Computed values

Crystal & Space group & System & Functional & Remark & log₁₀(N_vac/N_host) for a trapped S fraction of 0.5 at T = 100 °C & log₁₀(N_vac/N_host) for a trapped S fraction of 0.5 at T = 400 °C & log₁₀(N_vac/N_host) for a trapped S fraction of 0.5 at T = 800 °C \\
\hline
TiSi & Pnma & S bound to the Si vacancy & r2SCAN+rVV10 on rescaled r2SCAN geometries & not checked against measurements & -77.1 & -43.0 & -27.3 \\
TaSi2 & P6_222 & S bound to the Si vacancy & RPBE on rescaled r2SCAN geometries & not checked against measurements & -78.5 & -43.5 & -27.2 \\
TiSi2 & Cmcm & S bound to the Si vacancy, energetically preferred site on the Si sublattice & RPBE on rescaled r2SCAN geometries & not checked against measurements; includes the vacancy's move to another kind of site & -58.7 & -32.7 & -20.7 \\
Al & Fm-3m & S trapped at a vacancy & PBEsol on rescaled r2SCAN geometries & not checked against measurements & -27.5 & -16.0 & -10.7 \\
TiC & Fm-3m & S bound to the Ti vacancy & r2SCAN+rVV10 on rescaled r2SCAN geometries & not checked against measurements; the lowest interstitial has a host atom off its site, which may take a high barrier to reach; in the undisturbed crystal it would dissolve less, bind to vacancies much more strongly and perhaps move faster; the lone vacancy reconstructs, with host C displaced off the lattice sites & -51.1 & -27.9 & -17.1 \\
Ti2N & P4_2/mnm & S bound to the Ti vacancy & PBEsol on rescaled r2SCAN geometries & not checked against measurements; the lowest interstitial has a host atom off its site, which may take a high barrier to reach; in the undisturbed crystal it would dissolve less, bind to vacancies more strongly and perhaps move faster & -19.6 & -10.9 & -6.9 \\
ZrSi2 & Cmcm & S bound to the Zr vacancy & r2SCAN+rVV10 on rescaled r2SCAN geometries & not checked against measurements & -33.6 & -18.9 & -12.0 \\
Ta & Im-3m & S trapped at a vacancy & r2SCAN+rVV10 on rescaled r2SCAN geometries & not checked against measurements & -37.4 & -21.3 & -13.8 \\